DFT results

The initial uptake of tricarbonyl(1,3-cyclohexadiene)ruthenium with no inhibitor on bare Ru(0001) versus AlN(0001), with NH2 on three in four of the top Al atoms and NH3 on the rest (precursor at 10 Pa) was studied in transition-state theory on rev-vdW-DF2//r2SCAN+rVV10 (no better than guessing on published processes) (remark: this method missed its lab check on sticking probabilities; first steps on ideal surfaces, not a film's selectivity; this approach missed its lab check on selectivity; uptake on Ru(0001) may be too high), where its log10 of the uptake rate on Ru(0001) over that on AlN (150 °C) equals 24.6, its log10 of the uptake rate on Ru(0001) over that on AlN (250 °C) equals 20.7 and its log10 of the uptake rate on Ru(0001) over that on AlN (350 °C) equals 18.0.